Calculations on As2SiTi6 [P-62m] with r2SCAN yield a ⟨V_Bader⟩(Ti) of 11.9 Å³, a ⟨V_Bader⟩(Si) of 22.7 Å³ and a ⟨V_Bader⟩(As) of 24.2 Å³.
With r2SCAN, we obtain for HfIrZn [Cmcm] a ⟨V_Bader⟩(Hf) of 13.4 Å³, a ⟨V_Bader⟩(Ir) of 23.8 Å³ and a ⟨V_Bader⟩(Zn) of 13.0 Å³.
With r²SCAN+rVV10, we obtain for CaI8In3Tl3 [R-3m] an average net Bader charge per Tl atom of 0.58 e, an average net Bader charge per Ca atom of 1.52 e, an average net Bader charge per In atom of 0.64 e and an average net Bader charge per I atom of -0.65 e.
Calculations on Cl6CrCs2Rb [Fm-3m] with r²SCAN+U+rVV10 yield an average volume per atom of 31.2 Å3/atom.
Calculations on C5H6ClN3O2 [P-1] with HSE06 yield a calculated direct band gap of 3.19 eV and a calculated band gap with SOC of 3.19 eV.
Calculations on η-Ti3N2 [R-3m] with r2SCAN yield a ⟨V_Bader⟩(Ti) of 11.1 Å³ and a ⟨V_Bader⟩(N) of 11.3 Å³.
Calculations on Yb2Ti2O5Se2 [C2/m] with r2SCAN yield a net magnetization of 0.00 μB per atom.
Calculations on Cu2Pd3Pt4 [C2/m] with r2SCAN yield a N_4d(EF) of Pd in states/(eV·Pd atom) of 1.35, a N_5d(EF) of Pt in states/(eV·Pt atom) of 1.40 and a N_3d(EF) of Cu in states/(eV·Cu atom) of 0.41.
Calculations on Hf4S [P2/c] with r2SCAN yield a formation energy per atom of -0.62 eV atom⁻¹.
With r²SCAN shifted to the HSE06 gap, we obtain for BK3O13Sb4 [P-1] a direct optical absorption onset E_onset at 1 μm⁻¹ of 4.74 eV, a calculated offset of the absorption onset above the band gap of 0.78 eV, a direct optical absorption onset E_onset at 10 μm⁻¹ of 5.41 eV, a direct contribution to the absorption coefficient at 589 nm of 0.00 per μm and a limiting efficiency of a 0.5-micrometre-thick solar cell based on the direct absorption spectrum of 0.0 %.
With r²SCAN+U, we obtain for BaFe4O8Sr [Imm2] a number of 5p electrons per barium atom in filled states of 5.9, a Ba 5p-band center vs. VBM (occupied states) of -11.00 eV, a number of 3d electrons per iron atom in filled states of 5.8, a Fe 3d-band center vs. VBM (occupied states) of -4.62 eV, a number of 2p electrons per oxygen atom in filled states of 5.2 and an O 2p-band center vs. VBM (occupied states) of -2.15 eV.
With r²SCAN+rVV10, we obtain for SbSn2 [I4/mmm] an electric field gradient Vzz at Sb of -3.78 ×10²¹ V/m², a ηQ(Sb) of 0.00, a Sb quadrupolar coupling magnitude of 49.6 MHz and a highest-frequency Sb NQR line of 14.9 MHz.